Calculated properties

In experiments on Si2Te3 (P-31c), the band gap is 2.2 eV. Calculations on silicon sesquitelluride (Si2Te3) (space group Cm, No. 8) with hybrid DFT (HSE06) yield a calculated VBM–CBM gap of 2.72 eV.
Calculations on Cs4VSe4 (space group P4_2/nmc, No. 137) (temperature: 300) with DFT (r2SCAN) yield a 4ph scattering rate Γ_4ph normalised by the total rate for heat-carrying modes at 300 K (BTE with r2SCAN force constants) of 13.0 % and a phonon MFP at 50% of cumulative κ_L at 300 K from the Boltzmann transport equation with r2SCAN of 8.5 nm.
Calculations on Al2BiP (space group I-42d) with DD-r2SCANH with spin-orbit coupling yield a DD-r²SCANH E_g(min. direct) − E_g(fundamental) of 0.00 eV.
Calculations on a (101)-oriented surface of anatase hafnium dioxide with DFT (r2SCAN) yield a surface formation energy of 1.08 J m-2.
Calculations on β-triboron silicide with hybrid DFT (HSE06) yield an enthalpy of formation of -0.04 eV/atom.
Calculations on BaCu6O4 (space group I4122) with r2SCAN+U yield a net spin moment of 0.00 μ_B/atom.
With isotropic Eliashberg theory in r2SCAN, we obtain for ZrTi3N3 (space group R3m) a superconducting critical temperature T_c (isotropic Migdal–Eliashberg, r2SCAN, with any spin–orbit coupling correction) of 3.2 K.
With DFT (r2SCAN), we obtain for NaZnBr3 (space group R-3) a calculated smallest direct gap of 3.86 eV.
Calculations on ordered K0.25Na0.75TaSi2O7 (space group P1, No. 1) with DFT (r2SCAN) yield an enthalpy of formation of -2.97 eV/atom.
With DFT (r2SCAN), we obtain for BePd2S3 (space group I-4m2, No. 119) a net spin moment of 0.00 μ_B/atom.
With r2SCAN+U, we obtain for PtVO4 (space group P-42_1m, No. 113) a shear modulus of 108 GPa and an elastic modulus (E) of 285 GPa.
With DFT (r2SCAN), we obtain for ThSi2-type YSi2 (space group I41/amd) an enthalpy of formation of -0.57 eV/atom.
With a model fitted to full electron-phonon transport (PBEsol, on bands fitted to HSE06's), we obtain for TmAgTe2 (space group P3m1) (carriers: holes) a maximum p-type power factor of 10 μW/(cm K²).
Calculations on a (02-21)-oriented surface of actinium mononitride (AcN) (space group R3m, No. 160) with r2SCAN+rVV10 yield a surface formation energy of 1.10 J m-2.
With DFT (r2SCAN), we obtain for TlGaSi2O6 (space group P1, No. 1) a net spin moment of 0.00 μ_B/atom.
With phonons at Γ and the response to a field (r2SCAN+rVV10), we obtain for LiZr2Ir2CuSn2 (space group R3m, No. 160) (temperature: 600, bands: hse06, carriers: holes, doping: 19) a static dielectric constant ε_s (AMSET input) of 37.3 and an effective PO phonon energy ħω_PO of 18 meV.
In experiments on CdSe (P63mc), the formation enthalpy is -144.8 kJ/mol. With r2SCAN+rVV10, we obtain for wurtzite CdSe (space group P63mc) an enthalpy of formation of -0.73 eV/atom.
With r2SCAN+rVV10, we obtain for Ba3PbS4 (space group Pm-3m, No. 221) a splitting between the lowest and next conduction bands at the conduction band minimum of 0.00 eV, a minimum VB1–VB2 splitting over states near the VBM of 0.71 eV, a m_h* along the lightest direction of 0.31 m_e, a hole effective mass in the heaviest direction of 0.31 m_e, a depth of the highest opposite-spin valence state below the valence band maximum of 0.00 eV and a separation ΔE between the top valence band and the next lower band at the hole band edge of 0.83 eV.
Calculations on a (10-2)-oriented surface of SrIr2O4 (space group P2_1/m, No. 11) with DFT (r2SCAN) yield a surface formation energy of 1.03 J m-2.
Calculations on Po5Te4I (space group I4/mmm, No. 139) with r2SCAN+rVV10 yield a largest principal plasma frequency of 10.10 eV.
Calculations on ordered LuInTe1.6Se0.4 (space group R-3m, No. 166) (gap: HSE06, wavelength: 365, period: 100, width: 30, height: 120) with Meep, on r2SCAN with the gap of HSE06 yield a 365 nm extinction ratio as a wire-grid polarizer of 48.1 dB and a transmission of the wire grid at 365 nm of 65 %.
With DFT (r2SCAN), we obtain for a (001)-oriented surface of Ca4YO5 (space group I4/m, No. 87) an E_vac − E_F of 3.20 eV.
With DFT (r2SCAN), we obtain for Pd2Te (space group Pnma, No. 62) a mean atomic volume of 19.0 Å3/atom.
With r2SCAN+rVV10, we obtain for Mg4TeSe3 (space group R3m) a calculated smallest direct gap of 2.17 eV.
With DFT (r2SCAN), we obtain for LiPtCu6 (space group Fm-3m, No. 225) an enthalpy of formation of -0.12 eV/atom.
Calculations on KTl2Cl3 (space group Cmmm, No. 65) with DFT (r2SCAN) yield a density of 4.94 g/cc and an energy relative to competing phases of 10 meV per atom.
With DFT (r2SCAN), we obtain for magnesium indate (MgIn2O4) (space group R3m, No. 160) a density of 5.81 g/cc, an energy relative to competing phases of 100 meV per atom and an energy of cohesion of 4.62 eV/atom.
Calculations on CaV4O11 (space group Cmcm, No. 63) (temperature: 300) with Boltzmann equation in the hybrid HSE06 yield a direction-averaged lattice thermal conductivity κ_lat at 300 K from the HSE06 phonon BTE of 1.95 W/m-K, a lattice thermal conductivity along the least conductive direction at 300 K (BTE, HSE06) of 0.77 W/m-K, a κ_L anisotropy (max/min) at 300 K from the HSE06 phonon BTE of 4.52, a mode-averaged phonon linewidth normalized by frequency at 300 K with the HSE06 hybrid functional of 5.6 % and a proportion of κ_lat carried by interband phonon tunnelling at 300 K in HSE06 of 28 %.
Calculations on ordered In0.5Ga0.5Al4BiSb4 (space group P3m1, No. 156) with r2SCANh yield a calculated VBM–CBM gap of 0.56 eV.
Calculations on a (01-15)-oriented surface of RbCu3Se2 (space group R-3m, No. 166) with r2SCAN+rVV10 (remark: perhaps lowered by a distortion) yield a surface formation energy of 0.24 J m-2.
With DFT (r2SCAN), we obtain for HfRe2B (space group Cmcm, No. 63) an enthalpy of formation of -0.50 eV/atom.
With r2SCAN+rVV10, we obtain for Ga4GeS4 (space group I-4) a net spin moment of 0.00 μ_B/atom.